Calculated properties

[r2SCAN+rVV10] RuInAs2 (space group P2_1/c, monoclinic), no spin: mass density = 7.98 g cm⁻³, energy of cohesion = 4.19 eV per atom, total DOS at the Fermi energy = 0.141 per eV per atom